First-principles data

Calculations on rhombohedral ScAlCO (R3̄m, No. 166) (temperature: 300, grain: 20) with DFT-PBEsol yield a maximum directional κ_lat at room temperature from the phonon BTE with PBEsol force constants of 14.98 W m-1 K-1, an average lattice thermal conductivity of the isotopically pure crystal at room temperature (BTE, PBEsol) of 14.91 W m-1 K-1, a PBEsol-BTE ratio of four-phonon to total scattering for heat-transporting modes at room temperature of 6.1 %, a MFP above which phonons contribute half of κ_L at room temperature from the Boltzmann transport equation with PBEsol of 97.2 nm, a lattice thermal conductivity along the a axis at room temperature from the Boltzmann transport equation with the PBEsol functional of 14.98 W m-1 K-1 and a κ_ph,b (300 K, PBEsol BTE) of 14.98 W m-1 K-1.
Calculations on tetragonal Ag₂GaAlS₄ (I4̄, No. 82) (temperature: 300) with DFT-PBEsol yield a maximum directional κ_lat at room temperature from the phonon BTE with PBEsol force constants of 1.13 W m-1 K-1, an average lattice thermal conductivity of the isotopically pure crystal at room temperature (BTE, PBEsol) of 1.05 W m-1 K-1, a PBEsol-BTE ratio of four-phonon to total scattering for heat-transporting modes at room temperature of 32.8 %, a MFP above which phonons contribute half of κ_L at room temperature from the Boltzmann transport equation with PBEsol of 18.4 nm, a lattice thermal conductivity along the a axis at room temperature from the Boltzmann transport equation with the PBEsol functional of 1.13 W m-1 K-1 and a κ_ph,b (300 K, PBEsol BTE) of 1.13 W m-1 K-1.
Calculations on monoclinic AgGaSeS (Cc, No. 9) (temperature: 300) with DFT-PBEsol yield a maximum directional κ_lat at room temperature from the phonon BTE with PBEsol force constants of 1.01 W m-1 K-1, an average lattice thermal conductivity of the isotopically pure crystal at room temperature (BTE, PBEsol) of 0.90 W m-1 K-1, a PBEsol-BTE ratio of four-phonon to total scattering for heat-transporting modes at room temperature of 28.0 %, a MFP above which phonons contribute half of κ_L at room temperature from the Boltzmann transport equation with PBEsol of 8.2 nm, a lattice thermal conductivity along the a axis at room temperature from the Boltzmann transport equation with the PBEsol functional of 0.95 W m-1 K-1 and a κ_ph,b (300 K, PBEsol BTE) of 0.82 W m-1 K-1.
Calculations on chalcopyrite CdSiAs2 (I-42d) (temperature: 300) with DFT-PBEsol yield a maximum directional κ_lat at room temperature from the phonon BTE with PBEsol force constants of 6.69 W m-1 K-1, an average lattice thermal conductivity of the isotopically pure crystal at room temperature (BTE, PBEsol) of 6.51 W m-1 K-1, a PBEsol-BTE ratio of four-phonon to total scattering for heat-transporting modes at room temperature of 16.8 %, a MFP above which phonons contribute half of κ_L at room temperature from the Boltzmann transport equation with PBEsol of 172.3 nm, a lattice thermal conductivity along the a axis at room temperature from the Boltzmann transport equation with the PBEsol functional of 6.69 W m-1 K-1 and a κ_ph,b (300 K, PBEsol BTE) of 6.69 W m-1 K-1.